Computed values

Compound & Space group & Case & Functional & Remark & Result \\
\hline
rhombohedral BiBaO$_{3}$ & - & - & DFT (r2SCAN) & - & computed direct band gap 1.31 eV; computed energy gap including spin-orbit interaction 0.29 eV \\
Al$_{3}$TiC$_{3}$ & No. 194 & - & DFT (r2SCAN) & - & shortest Al–C distance 1.90 Å; shortest Ti–C distance 2.34 Å \\
Ta$_{2}$MgO$_{6}$ & No. 136 & Cl$_\text{O}$, 4f site at (0.31, 0.31, 0) & r²SCAN with HSE06 band edges & further charges may be stable & unpaired-electron count n$_{unp}$ at a net charge of +1 0.00; unpaired-electron count n$_{unp}$ at a net charge of 0 1 \\
Fe$_{2}$Sr$_{2}$OSe$_{2}$F$_{2}$ & No. 139 & (101) facet, half a plane of Fe termination above Se & DFT (r2SCAN) & - & scalar surface stress ½ Tr f (positive if tensile) -0.4 N/m \\